Computed values

We ran r²SCAN on the silver zinc fluoride Ag₆Zn₃F₁₄ (No. 143) and found that its electrons per atom (filled shells, Ag 4d) is 9.7, its band centre from the valence band top (filled shells, Ag 4d) is -1.19 eV, its electrons per atom (filled shells, Zn 3d) is 9.9, its band centre from the valence band top (filled shells, Zn 3d) is -4.18 eV, its electrons per atom (filled shells, F 2p) is 5.7 and its band centre from the valence band top (filled shells, F 2p) is -3.54 eV.
When the francium silver bromide Fr₂AgBr₄ (No. 139) is calculated with r²SCAN+rVV10, the nearest neighbours (Ag–Br) is 2.70 Å and the nearest neighbours (Fr–Br) is 3.66 Å.
When the potassium sodium gold oxide KNa₂AuO₂ (No. 58) is calculated with r²SCAN, the mean Bader charge (K) is 0.80 e, the mean Bader charge (Na) is 0.85 e, the mean Bader charge (Au) is 0.06 e and the mean Bader charge (O) is -1.28 e.
When the Ca-Ni-Rh-Zn compound Ca₂NiRhZn (No. 44) is calculated with r²SCAN, the absorption of a small sphere in water (400 to 700 nm) is 18 μm²/μm³ and the absorption of a small sphere in water (700 to 1350 nm) is 6.7 μm²/μm³.
When the rhodium germanide Rh₃Ge (No. 140) is calculated with r²SCAN, the states at the Fermi level is 0.82 per eV per atom.
When the Cr-Rh-Ir compound CrRh₂Ir₅ (No. 139) is calculated with r²SCAN, the unscreened plasma energy of free electrons is 7.17 eV, the least unscreened plasma energy over polarisations is 6.21 eV, the plasmonic quality −ε1/ε2 at 633 nm is 0.51, the sunlight absorbed by an opaque piece is 23 %, the daylight through a 10 nm film is 9 % and the width of hyperbolic range is 0.00 eV.
We ran r²SCAN + SOC on Cs₂Zr(IO₃)₆ (No. 148) and found that its valence spin splitting is 0.00 meV, its valence spin splitting coefficient α is 0.00 eV Å, its conduction spin splitting is 0.00 meV and its conduction spin splitting coefficient α is 0.00 eV Å.
When Mg3Pt4Cu (P4/mmm) is calculated with r²SCAN, the plasma frequency is 5.98 eV, the rms Fermi velocity is 9.13 ×10⁵ m/s, the resistivity times mean free path is 13.2 ×10⁻¹⁶ Ω m², the lowest plasma frequency is 5.75 eV, the highest plasma frequency is 6.09 eV and the resistivity times mean free path along best axis is 13.0 ×10⁻¹⁶ Ω m².
We ran r²SCAN on ScPdCuZn (F-43m) and found that its wavelength (dip in reflectance) is 530 nm and its reflectance (dip in reflectance) is 20 %.
When NiCd (Fd-3m) is calculated with r²SCAN, the mean Bader basin volume (Ni) is 12.3 Å³ and the mean Bader basin volume (Cd) is 18.2 Å³.
When the calcium tin iodide CaSnI (No. 166) is calculated with r²SCAN + SOC, the valence spin splitting is 0.00 meV, the valence spin splitting coefficient α is 0.00 eV Å, the conduction spin splitting is 0.00 meV and the conduction spin splitting coefficient α is 0.00 eV Å.
When the potassium lanthanum uranium telluride K₂LaUTe₄ (No. 10) is calculated with r²SCAN+rVV10 shifted to the HSE06 gap, the refractive index at long wavelengths is 2.47, the electronic permittivity is 6.11, the refractive index at 589 nm is 2.35, the birefringence at long wavelengths is 0.262, the birefringence at 589 nm is 0.043 and the onset of direct absorption at 1 per μm is 1.26 eV.
We ran r²SCAN on the Mn-Au-Zn compound MnAu₆Zn₂ (No. 12) and found that its mean Bader basin volume (Mn) is 11.2 Å³, its mean Bader basin volume (Au) is 19.3 Å³ and its mean Bader basin volume (Zn) is 12.1 Å³.
When Sr2Ni4InSb3 (P-4m2) is calculated with r²SCAN, the electrons per atom (filled shells, Ni 3d) is 9.0, the band centre from the Fermi level (filled shells, Ni 3d) is -1.69 eV, the electrons per atom (filled shells, In 5s) is 1.4, the band centre from the Fermi level (filled shells, In 5s) is -5.80 eV, the electrons per atom (filled shells, In 5p) is 2.4 and the electrons per atom (filled shells, Sb 5s) is 1.6.
We ran r²SCAN+rVV10 on Rb₂TiCl₄F₂ (No. 12) and found that its mean Bader charge (Rb) is 0.89 e, its mean Bader charge (Ti) is 2.27 e, its mean Bader charge (Cl) is -0.66 e and its mean Bader charge (F) is -0.70 e.
When the rubidium scandium oxide Rb₃ScO₃ (No. 12) is calculated with r²SCAN, the hole mass (along [101]) is 7.9 m_e, the hole mass (along b) is 8.4 m_e and the hole mass (at 3° from [10−1]) is 16 m_e.